Computed values

SiO2 on (11-20) 4H-SiC, Si atom (bonded to 2 O at 1.64 to 1.68 Å, 1 C at 1.94 Å and 1 Si at 2.52 Å; 1.5 Å from the defect's centre; 0.9 Å into the amorphous SiO2 from the interface) at an O vacancy (charge 0; 2.2 Å into the amorphous SiO2 from the interface) in a stack
functional: HSE06 ΔSCF
remark: atoms' shifts narrowly missed their lab check; one small model of the interface; the frozen core made Si's shifts 12% too large in test molecules
ΔBE (Si 2p, same atom, with defect minus without): -0.41 eV

wurtzite GaN, Cd incorporated on the Ga sublattice neighboring Si incorporated on the Ga sublattice, charge 0, atom: Si with 4 N at 1.73 to 1.79 Å, part of the defect
functional: PBEsol ΔSCF on r²SCAN geometries
remark: such values missed their lab check; the frozen core may make Si's shifts 10 to 20% too large
Si 2p binding energy minus that of silicon substituting for gallium in charge state +1: -0.53 eV

β-N4Si3, Mg incorporated on the Si sublattice neighboring a Si-on-N antisite defect, charge -1, on the N site with 3 Si at 1.73 Å, atom: Si with 2 N at 2.11 to 2.71 Å, 2 Si at 2.18 to 2.19 Å and 1 Mg at 2.50 Å, part of the defect
functional: r²SCAN ΔSCF
remark: such values missed their lab check; the frozen core may make Si's shifts 10 to 20% too large
Si 2p binding energy shift with respect to the pristine bulk: -4.34 eV
Si 2p BE shift due to initial-state effects, relative to the perfect lattice: -3.76 eV
final-state relaxation contribution to the Si 2p BE shift from the perfect-lattice value: -0.58 eV

SiO2 on Si(001) under 1.5% biaxial compression, Si atom (bonded to 4 Si at 2.34 to 2.58 Å; 2.1 Å from the defect's centre; 6.3 Å into the Si from the interface) at a Si vacancy (charge -1; spin moment 1 μB; 7.7 Å into the Si from the interface) in a stack
functional: PBEsol ΔSCF on HSE06 geometries
remark: atoms' shifts narrowly missed their lab check; one small model of the interface; the mean of any spin-split line; the frozen core made Si's shifts 12% too large in test molecules; not converged with the cell's size
ΔBE (Si 2p, same atom, with defect minus without): -0.61 eV

HfO2/SiO2 on Si0.75Ge0.25(001) pseudomorphically strained to Si, Si atom (bonded to 1 H at 1.48 Å, 2 Si at 2.32 to 2.33 Å and 1 Ge at 2.38 Å; bonded to the added H; 1.6 Å into the Si0.75Ge0.25 from the Si0.75Ge0.25/SiO2 interface at the channel's upper face) at a Si vacancy with added 2 H (charge -1; spin moment 1 μB; 2.5 Å into the Si0.75Ge0.25 from the Si0.75Ge0.25/SiO2 interface at the channel's upper face) in a stack
functional: PBEsol ΔSCF on HSE06 geometries
remark: atoms' shifts narrowly missed their lab check; one small model of the interface; the alloy is an ordered stand-in; the mean of any spin-split line; the frozen core made Si's shifts 12% too large in test molecules
ΔBE (Si 2p, same atom, with defect minus without): -0.30 eV

film of SiO2 on (001) Si0.75Ge0.25 fully strained to Si, Si atom (bonded to 3 Si at 2.34 to 2.35 Å and 1 Ge at 2.41 Å; 2.4 Å from the defect's centre; 7.5 Å into the Si0.75Ge0.25 from the interface) at interstitial H (charge -1; 8.7 Å into the Si0.75Ge0.25 from the interface) in a stack
functional: HSE06 ΔSCF
remark: atoms' shifts narrowly missed their lab check; one small model of the interface; the alloy is an ordered stand-in; the frozen core made Si's shifts 12% too large in test molecules
ΔBE (Si 2p, same atom, with defect minus without): -0.40 eV

zincblende GaSb, Si incorporated on the Sb sublattice neighboring a missing Sb atom, charge 0, atom: Si with 4 Ga at 2.39 to 2.45 Å, part of the defect
functional: PBEsol ΔSCF on r²SCAN geometries
remark: such values missed their lab check; one k-point can split like atoms by about 0.3 eV; the frozen core may make Si's shifts 10 to 20% too large
Si 2p binding energy minus that of silicon substituting for antimony in charge state -1: 0.26 eV

4H-CSi in P63mc, Be incorporated on the Si sublattice neighboring S incorporated on the C sublattice, 4H polytype, charge 0, on the C site with 4 Si at 1.89 Å and the Si site with 4 C at 1.89 to 1.90 Å, atom: Si with 3 C at 1.84 Å and 1 S at 2.17 Å, 2.2 Å from the defect
functional: r²SCAN ΔSCF
remark: such values missed their lab check; the frozen core may make Si's shifts 10 to 20% too large
Si 2p BE shift referenced to the same crystallographic site in the pristine host: 0.59 eV
ΔEB(Si 2p) relative to the perfect-crystal Si site average: 0.57 eV
initial-state contribution to the Si 2p core-level shift relative to the same site in the perfect crystal: 0.60 eV
final-state contribution to the Si 2p core-level shift relative to the same site in the perfect crystal: -0.01 eV

hexagonal La2O3 in P-3m1, Si incorporated on the La sublattice neighboring a missing O atom, charge +1, on the O site with 4 La at 2.37 to 2.45 Å, atom: Si with 3 O at 1.71 to 1.74 Å, part of the defect
functional: PBEsol ΔSCF on r²SCAN geometries
remark: such values missed their lab check; the frozen core may make Si's shifts 10 to 20% too large
Si 2p binding energy minus that of silicon substituting for lanthanum in charge state +1: -1.05 eV

Si4O5N2/Si(001), Si atom (bonded to 1 F at 1.58 Å, 2 O at 1.64 to 1.65 Å and 1 N at 1.75 Å; bonded to the added F; 2.4 Å into the amorphous Si4O5N2 from the interface) at an O vacancy with added F (charge 0; spin moment 1 μB; 2.1 Å into the amorphous Si4O5N2 from the interface) in a stack
functional: r²SCAN ΔSCF on HSE06 geometries
remark: atoms' shifts narrowly missed their lab check; one small model of the interface; the mean of any spin-split line; the frozen core made Si's shifts 12% too large in test molecules
ΔBE (Si 2p, same atom, with defect minus without): 0.40 eV

pseudomorphic Si0.5Ge0.5/Si(001), Si atom (bonded to 3 Si at 2.35 to 2.63 Å and 1 Ge at 2.40 Å; 2.1 Å from the defect's centre; 2.1 Å into the Si0.5Ge0.5 from the interface) at a Ge vacancy (charge -2; 3.5 Å into the Si0.5Ge0.5 from the interface) in a stack
functional: HSE06 ΔSCF
remark: atoms' shifts narrowly missed their lab check; one small model of the interface; the frozen core made Si's shifts 12% too large in test molecules
EB(Si 2p) − ⟨EB⟩(Si 2p inside defect-free Si0.5Ge0.5): -0.72 eV

HfO2/SiO2 on Si0.5Ge0.5(001) strained to Si, Si atom (bonded to 3 Ge at 2.36 to 2.38 Å and 1 Si at 2.38 Å; 5.5 Å from the defect's centre; 6.0 Å into the Si0.5Ge0.5 from the Si0.5Ge0.5/SiO2 interface at the channel's upper face) at interstitial H (charge +1; 8.1 Å into the Si0.5Ge0.5 from the Si0.5Ge0.5/SiO2 interface at the channel's lower face) in a stack
functional: r²SCAN ΔSCF on HSE06 geometries
remark: atoms' shifts narrowly missed their lab check; one small model of the interface; the alloy is an ordered stand-in; includes a wider rearrangement of the stack; atoms move off their sites; the frozen core made Si's shifts 12% too large in test molecules
ΔBE (Si 2p, same atom, with defect minus without): 0.20 eV

o-Hf0.5Zr0.5O2(100)/a-SiO2 heterostructure, Si atom (bonded to 4 O at 1.58 to 1.78 Å; 2.6 Å from the defect's centre; 4.9 Å into the amorphous SiO2 from the interface) at an O vacancy (charge +2; 3.0 Å into the amorphous SiO2 from the interface) in a stack
functional: PBEsol ΔSCF on HSE06 geometries
remark: atoms' shifts narrowly missed their lab check; one small model of the interface; the alloy is an ordered stand-in; the frozen core made Si's shifts 12% too large in test molecules
EB − ⟨EB⟩ for Si 2p (average taken inside the amorphous SiO2 without the defect): 1.88 eV
Si 2p initial-state shift with respect to the average binding energy in the interior of the amorphous SiO2 without the defect: 2.09 eV
screening contribution to the Si 2p binding-energy shift with respect to the average inside the a-SiO2 without the defect: -0.21 eV

ZrO2/SiO2/Si(001), Si atom (bonded to 2 O at 1.63 to 1.64 Å and 2 Si at 2.32 to 2.37 Å; 4.4 Å from the defect's centre; 0.5 Å into the Si from the Si/SiO2 interface at the channel's upper face) at interstitial H (charge +1; 1.0 Å into the amorphous SiO2 from the Si/SiO2 interface at the channel's upper face) in a stack
functional: r²SCAN ΔSCF on HSE06 geometries
remark: atoms' shifts narrowly missed their lab check; one small model of the interface; the frozen core made Si's shifts 12% too large in test molecules
Si 2p binding energy shift with respect to the average in the interior of defect-free silicon: 1.96 eV

SiO2/GaN(1-100), Si atom (bonded to 3 O at 1.61 to 1.66 Å and 1 Ga at 2.52 Å; 2.1 Å from the defect's centre; 1.1 Å into the amorphous SiO2 from the interface) at an N vacancy (charge -1; 0.6 Å into the GaN from the interface) in a stack
functional: HSE06 ΔSCF
remark: atoms' shifts narrowly missed their lab check; one small model of the interface; the frozen core made Si's shifts 12% too large in test molecules
ΔBE (Si 2p, same atom, with defect minus without): -1.66 eV

Si3N4/Si(111), Si atom (bonded to 4 N at 1.69 to 1.90 Å; 3.3 Å from the defect's centre; 1.4 Å into the amorphous Si3N4 from the interface) at an N vacancy (charge +1; 1.2 Å into the amorphous Si3N4 from the interface) in a stack
functional: HSE06 ΔSCF
remark: atoms' shifts narrowly missed their lab check; one small model of the interface; atoms move off their sites; the frozen core made Si's shifts 12% too large in test molecules; includes this model's interface dipole
Si 2p binding energy shift with respect to the average in the interior of defect-free silicon: 3.44 eV